{"formula": "BCTi2", "sg": "Cmcm", "xc": "DFT (r2SCAN)", "enthalpy of formation [eV per atom]": -0.93}
{"formula": "As2NiO4", "sg": "P42/mbc", "xc": "hybrid DFT (HSE06)", "theoretical energy gap [eV]": 3.96}
{"formula": "CsSbF6", "sg": "R-3", "xc": "HSE06 with spin-orbit coupling where it matters, at 300 K", "density of states effective mass for electrons m_de with the HSE06 hybrid functional [mₑ]": 0.88}
{"formula": "maslovite (BiPtTe)", "case": "(100)-oriented surface", "xc": "r2SCAN+rVV10", "surface energy γ [J m⁻²]": 0.63}
{"formula": "HgMgSe2", "sg": "I-42d", "xc": "DD-r2SCANH with spin-orbit coupling", "theoretical energy gap [eV]": 1.94}
{"formula": "PSe2", "sg": "P21", "xc": "AMSET without the carriers' screening of phonons (r2SCAN's bands fitted to HSE06's, with spin-orbit coupling)", "fraction of electron scattering due to polar phonons in the pure crystal at 600 K [%]": 88, "n-type power factor anisotropy at 600 K (AMSET, best-axis peak over worst-axis value at the same doping)": 19.1, "(S²σ)_max along the best-performing axis (n-type, T = 600 K, AMSET) [μW/(cm K²)]": 49.6, "AMSET n-type conductivity at 600 K for n = 10¹⁹ cm⁻³ [S/cm]": 27, "μ_n from AMSET at 600 K and 10¹⁹ electrons/cm³ [cm²/Vs]": 17}
{"formula": "Hf2N3Sc", "sg": "P-3m1", "xc": "DFT (r2SCAN)", "volume per atom [Å^3/atom]": 11.5}
{"formula": "BaNb4O6", "sg": "P4/mmm", "xc": "DFT (r2SCAN)", "root-mean-square Fermi speed ⟨v_F²⟩^(1/2) [10⁵ m/s]": 4.99}
{"formula": "antiperovskite InMn3N", "sg": "Pm-3m", "xc": "DFT (r2SCAN)", "calculated density [g/cm3]": 7.09, "energy relative to competing phases [meV per atom]": -21, "cohesion energy [eV per atom]": 3.71, "electronic density of states at the Fermi level N(E_F) [per eV per atom]": 0.52}
{"formula": "Ba2OTe", "sg": "P4/nmm", "xc": "DFT (r2SCAN)", "largest eigenvalue of κ_lat (r2SCAN, phonon BTE, T = 300 K) [W/m·K]": 3.14}
{"formula": "Li6MgPb2", "sg": "P-3m1", "xc": "r2SCAN, from the Fermi surface", "direction-averaged plasma frequency [eV]": 3.13}
{"formula": "Ca2Ga2GeO7", "sg": "P21", "xc": "DFT (r2SCAN)", "G [GPa]": 35, "E-modulus [GPa]": 92}